DFT results

CuGdO3 (space group R-3c) | r²SCAN+U | saturation magnetization: 0.00 T | magnetic energy difference ΔE = E_other − E_FM (lowest-energy other order): -114 meV per magnetic atom
Al2GaFe5 (space group I4/mmm) | DFT (r2SCAN) | saturation magnetization: 1.40 T | absolute spin polarisation at the Fermi level: 44 %
VO (vanadium(II) oxide) (space group Pmmn) | r²SCAN+U | saturation magnetization: 0.00 T | magnetic energy difference ΔE = E_other − E_FM (lowest-energy other order): -329 meV per magnetic atom
Ni2MgGd2 (space group P4/mbm) | DFT (r2SCAN) | saturation magnetization: 0.00 T | absolute spin polarisation at the Fermi level: 0.00 % | magnetic energy difference ΔE = E_other − E_FM (lowest-energy other order): -16 meV per magnetic atom